DFT results

CaTiO₃ with the perovskite structure, (110) film at +2% biaxial strain, space group Pna21, pseudocubic axes a ≤ b / PBEsol on r²SCAN+rVV10 geometries (remark: not checked against measurements) / mean Born effective charge of Ca along a 2.44 e / mean Born effective charge of Ca along b 2.44 e / mean Born effective charge of Ca along c 2.45 e / mean Born effective charge of Ti along a 6.86 e / mean Born effective charge of Ti along b 6.86 e / mean Born effective charge of Ti along c 6.27 e